Computed values

When tetragonal P42/nmc HfO2 with La substituting 6.25% of the cation sites and charge-compensating vacancies on 1.56% of the O sites (polar-phase (111) in-plane lattice, ε∥ = 0%, this phase in its lowest-energy epitaxial orientation, single quasirandom Hf30La2O63 supercell) is calculated with r²SCAN+rVV10 (remark: the tetragonal cell is distorted, and is tetragonal only on average), the mass density is 10.205 g/cm^3 and the effective frequency of the polar lattice vibrations is 239 cm⁻¹.
We ran r²SCAN+rVV10 on the reaction O-H* + SiMe3(NMe2) → O-SiMe3* + HNMe2 (first ligand exchange) on α-quartz SiO2(10-10) with 7.6 vicinal silanols per nm² (periodic surface cell, 1.31 nm²) (remark: the saddle covers only a later part of the step) and found that its zero-point vibrational correction to Ea, from the start of the path is 0.06 eV and its ZPE contribution to the saddle-point energy relative to the separated reactants is 0.03 eV.
When the Σ3 (111)[1-10] symmetric tilt grain boundary in bcc Nb is calculated with DFT-PBEsol (remark: not checked against measurements; a lower structure of the clean boundary exists), the W_sep is 3.83 J m⁻².
We ran ωB97M-V without VV10//ωB97X-D3(BJ) on gaseous IrF3(OH) (name: trifluoro(hydroxo)iridium) and found that its permanent dipole moment is 2.45 D.
We ran HSE06 ΔSCF on r²SCAN+rVV10 geometries on an S atom (in F4S, which has no bond to the surface; bonded to 4 F) of reacted SF6 (split into F4S (with no bond to the surface) and 2 × F (on Si)) on (100)-oriented Si0.5Ge0.5 in the 2×1 dimer reconstruction with one chemisorbed H at every dimer atom (at a coverage of 0.82/nm²) (remark: not checked against measurements; one random arrangement of the alloy; other products may be lower; less sure, as electrons probably drifted into a level that the hole pulls down; a charge-transfer final state, so the main line may lie higher) and found that its ΔBE(S 2p3/2) vs. gas-phase SF6 (reference S bonded to 6 F) is -5.99 eV.
We ran HSE06 on r²SCAN geometries on an O atom (bonded to 3 In and 1 Zn; 3.82 Å from the defect) at an O vacancy (charge +2; the missing O was bonded to 2 In and 2 Zn; nearest metals Zn at 1.8 Å, Zn at 2.1 Å, In at 2.3 Å, In at 2.7 Å and Ga at 3.3 Å) in amorphous In-Ga-Zn oxide (In:Ga:Zn = 2:1:1) (remark: such values missed their lab check; a learned potential made the glass; includes a lasting rearrangement of the glass) and found that its ¹⁷O QCC (C_Q) is 3.97 MHz.
We ran rev-vdW-DF2 on CH2CHCH2 on the (211) surface of iridium and found that its shortest C-Ir distance (adsorbate C, surface Ir) is 2.11 angstrom, its longest C–H bond in the adsorbed species is 1.10 angstrom and its C–C bond distance in the adsorbate is 1.45 angstrom.
When interstitial O in non-crystalline In-Ga oxide of metal ratio In:Ga = 1:5 (peroxide dumbbell when relaxed at charge 0, O–Ga 1.85/2.34 Å at one end, O–Ga 1.96 Å and O–In 2.18 Å at the other) is calculated with DFT-r2SCAN (remark: a learned potential made the glass; not checked against measurements, and a related check on crystals missed; one site in one model; includes a lasting rearrangement of the glass), the transition level (2-/0) above Ev is 0.86 eV.
When the gas-phase reaction e + SbO(OH)2 → Sb(OH)2 + O⁺ + 2e is calculated with ωB97M-V//ωB97X-D3(BJ) (remark: not checked against measurements), the thermochemical threshold at 0 K is 17.02 eV.
When the gas-phase reaction e + RuO3 → RuO2 + O⁺ + 2e is calculated with r²SCAN-D4//ωB97X-D3(BJ) (remark: not checked against measurements), the thermochemical threshold at 0 K is 18.72 eV.
When the etch step (*N)2(*NH)SnF + H2O(g) → (*N)2SnF(OH)···*NH2 (H2O adding across the Sn-N back bond (to *NH); Sn in place of the reacting Si atom) on NH2/NH-terminated β-Si3N4(0001) (6.0 NH2/nm², 6.0 NH/nm²) (supercell cross-section 1.50 nm²) is calculated with rev-vdW-DF2//r²SCAN+rVV10 (remark: not checked against measurements), the binding energy of the reactant to the surface (negative if bound) is -0.43 eV and the reaction energy from separated reactants to product is -0.79 eV.
We ran ωB97X-D3(BJ) on the gas-phase oxidative addition RhCp(CO) + HI → RhHCpI(CO) and found that its Hirshfeld (stockholder) charge of rhodium in the product is 0.28 e.
When an isolated Al adatom at the B-type step (triangular microfacet) on Co(0001) is calculated with transition-state theory on RPBE (remark: the same calculation in r2SCAN+rVV10 missed its lab check on barriers; the prefactor is assumed, and may be tenfold off), the step-edge exchange rate per path for adatom descent at 25 °C is 770000 s⁻¹, the step-edge exchange rate per path for adatom descent at 100 °C is 1.5e+07 s⁻¹, the step-edge exchange rate per path for adatom descent at 250 °C is 4.6e+08 s⁻¹ and the step-edge exchange rate per path for adatom descent at 400 °C is 3e+09 s⁻¹.
When the N-for-O substitution in amorphous In-Zn oxide with 5 In to every 1 Zn (charge state q = 0, N with In neighbors at 2.10 Å, 2.18 Å and 2.29 Å) is calculated with DFT-r2SCAN (remark: a learned potential made the glass), the q_Bader of that N is -1.13 e.
When the Σ33 (225)[1-10] symmetric tilt grain boundary in diamond-cubic Si is calculated with DFT-PBEsol (remark: from thin grains and few k-points, so it can be tenths of an eV off), the highest occupied level relative to the bulk valence band maximum is -0.08 eV and the lowest unoccupied level minus the bulk CBM is 0.07 eV.
We ran DFT-r2SCAN on a Ga atom (bonded to 4 O; 3.74 Å from the defect) at an O vacancy holding two H (charge 0; as two H on metals; the missing O was bonded to 2 In and 2 Ga; nearest metals Ga at 1.8 Å, In at 2.1 Å, Ga at 2.4 Å, In at 2.5 Å and In at 3.6 Å) in amorphous InGaZnO4 generated with a cooling rate of 270 K/ps (remark: such values missed their lab check; a learned potential made the glass) and found that its C_Q (e²qQ/h) of ⁷¹Ga is 13.1 MHz and its EFG asymmetry parameter η is 0.89.
When niobium mononitride (Fm-3m) (sheared along [110] on (001), cell otherwise free to relax) is calculated with DFT-r2SCAN (remark: in r2SCAN the structure is unstable, or nearly so, even before it's strained), the strain normal to the shear plane at 1.4% shear strain is 0.0 %, the strain normal to the shear plane at 3.5% shear strain is 0.0 %, the strain normal to the shear plane at 7% shear strain is 0.0 %, the strain normal to the shear plane at 10.5% shear strain is 0.1 %, the strain normal to the shear plane at 14% shear strain is 0.2 % and the strain normal to the shear plane at 15.8% shear strain is 0.3 %.
We ran DFT-r2SCAN on Al diffusion by exchange with a vacancy in molybdenum phosphide (P-6m2) (replacing molybdenum, paired with a vacancy on the Mo sublattice, rich limits from elemental solids or vacancy formation energy falling to zero, secondary compounds ignored) (remark: this method missed its lab check; a structure wasn't relaxed in its final electronic state; a saddle isn't fully relaxed; diffusion in real samples may be far faster) and found that its diffusion activation energy at the equilibrium vacancy concentration under Mo-rich conditions is 5.96 eV and its diffusion activation energy at the equilibrium vacancy concentration under P-rich conditions is 4.54 eV.
When H2 adsorbed on a full inhibitor layer of iodoethane (bound by EtI + H* → C2H5* + HI; 4.5 per nm²) on amorphous Al2O3 with 7.2 OH per nm² (1.11 nm² cell) is calculated with transition-state theory on optB88-vdW//r²SCAN+rVV10 (remark: r2SCAN+rVV10 missed its lab check on layers' densities and losses; one patch of a glass that a learned potential made; the slab has a lower form), the Arrhenius activation energy of molecular desorption at 250 °C is 0.07 eV, the log10 k_des (k_des in s⁻¹) for desorption of the intact molecule at 150 °C is 12.3, the log10 k_des (k_des in s⁻¹) for desorption of the intact molecule at 250 °C is 12.5, the log10 k_des (k_des in s⁻¹) for desorption of the intact molecule at 350 °C is 12.6 and the log10 k_des (k_des in s⁻¹) for desorption of the intact molecule at 450 °C is 12.6.
We ran RPBE//rev-vdW-DF2 on the loss of one H atom from adsorbed CH2CCH2 to the Ru(0001) surface, leaving CH2CCH* and H* and found that its activation barrier relative to the adsorbed reactant is 0.44 eV and its TS energy vs. gas-phase reactant is -1.02 eV.
We ran LC-ωPBE-D3(BJ)/SMD//B3LYP-D4 on the Ga-As hydrolysis step in acidic wet etching of GaAs (modeled by the Ga(OH)2(H2O)-AsH2 cluster) with aqueous H3O⁺ (hydrolysis reaction, 6 additional explicit waters, etchant concentration 1 mol/L) (remark: this method missed its lab check; includes the metal's uptake of water; the metal may hold too few waters) and found that its Gibbs free energy of association of the separated reactants into the reactant complex at 25 °C is -26.5 kJ mol⁻¹, its Gibbs energy of the first transition state relative to the separated reactants (3 H transfers, 25 °C) is 40.8 kJ/mol, its ΔG(intermediate) vs. separated reactants (bond intact, no new ligand on the metal except H2O, 25 °C) is -6.8 kJ mol⁻¹ and its G_rel of the product complex (25 °C, reference: infinitely separated reactants) is -19.4 kJ mol⁻¹.
When Ti7O13 (P-1) is calculated with optB88-vdW//rev-vdW-DF2 (remark: not checked against measurements; has imaginary modes; open d shells are described poorly without a U; a lower electronic state may exist), the heat of formation at 298 K from solid titanium and O2 gas at 1 bar, with harmonic phonons is -3.274 eV/atom.
When the reaction Ni(EtCp)* → Ni(cyclo[C(CHCH3)CHCHCHCH])* + H* on Si-terminated NiSi2(111) is calculated with optB88-vdW//rev-vdW-DF2 (remark: the same calculation in rev-vdW-DF2 missed its lab check), the activation barrier relative to the adsorbed reactant is 0.92 eV.
We ran detailed balance with unit sticking on rev-vdW-DF2 on CH3N(CH3)CH2CH2NCH2 on Si-terminated CoSi2(111) (remark: this method missed its lab check on binding energies) and found that its lg(k_des/s⁻¹) at T = 200 °C is -0.2, its lg(k_des/s⁻¹) at T = 300 °C is 3.4 and its lg(k_des/s⁻¹) at T = 400 °C is 5.9.